Computed values

When Ta7S12 (No. 12) is calculated with r²SCAN+rVV10, the single-layer E_vac − E_VBM (E_vac − EF for a metal) is 6.04 eV, the vacuum-level shift from one side of a freestanding layer to the other is 0.00 eV, the calculated bulk-to-monolayer band-gap widening is 0.00 eV, the areal magnetization of an isolated monolayer is 1.8 μB per nm² and the layer exfoliation energy is 27.1 meV/Å².